First-principles data

At the r²SCAN level, Cu<sub>2</sub>SiO<sub>4</sub> (space group I4<sub>1</sub>/amd) shows a maximum magnetic moment on an individual atom of 0.68 μB, a magnetization of 0.00 T and a FM stabilisation energy against the most favourable competing order of -11 meV per magnetic atom.
At the r²SCAN level, Fe<sub>5</sub>CoB<sub>2</sub> (space group C2/m) shows a maximum magnetic moment on an individual atom of 2.91 μB, a magnetization of 2.09 T, a spin polarization ratio at the Fermi energy (absolute value) of 18 % and a FM stabilisation energy against the most favourable competing order of 49 meV per magnetic atom.
At the r²SCAN+U level, LiFe3O4 (space group P-1) shows a maximum magnetic moment on an individual atom of 3.98 μB, a magnetization of 0.74 T and a FM stabilisation energy against the most favourable competing order of -17 meV per magnetic atom.
At the r²SCAN+U level, BaNi<sub>2</sub>F<sub>6</sub> (space group Fm-3m) shows a maximum magnetic moment on an individual atom of 1.73 μB, a magnetization of 0.00 T and a FM stabilisation energy against the most favourable competing order of -75 meV per magnetic atom.
According to r²SCAN, manganese(II) sulfide (MnS) (space group P4/nmm) has a maximum magnetic moment on an individual atom of 3.99 μB, a magnetization of 0.00 T and a FM stabilisation energy against the most favourable competing order of -373.7 meV per magnetic atom. Experimentally, MnS (α, Fm-3m) has an ordered moment of 5 μB (for Mn, 4.2 K).
At the r²SCAN level, Lu<sub>2</sub>OsO<sub>5</sub> (space group C2/m) shows a maximum magnetic moment on an individual atom of 0.52 μB, a magnetization of 0.12 T, a spin polarization ratio at the Fermi energy (absolute value) of 100 % and a FM stabilisation energy against the most favourable competing order of 0.0 meV per magnetic atom.
At the r²SCAN+U+rVV10 level, α-MoCl4 (space group C2/m) shows a maximum magnetic moment on an individual atom of 1.43 μB, a magnetization of 0.00 T and a FM stabilisation energy against the most favourable competing order of -2 meV per magnetic atom.
According to r²SCAN, BaMnZnP<sub>2</sub> (space group I-4m2) has a maximum magnetic moment on an individual atom of 3.78 μB, a magnetization of 0.00 T and a FM stabilisation energy against the most favourable competing order of -264 meV per magnetic atom.